Computed values

| Formula | Space group | Theory | Polycrystalline shear modulus in the Voigt-Reuss-Hill approximation [GPa] | Hill-averaged Young's modulus [GPa] | C11 [GPa] | C12 [GPa] | C13 [GPa] | C33 [GPa] |
|---|---|---|---|---|---|---|---|---|
| HfZrCS | P63mc, No. 186 | PET-MAD-S 1.6 (machine-learned potential) | 114.7 | 276.1 | 287.7 | 72.82 | 91.33 | 312.6 |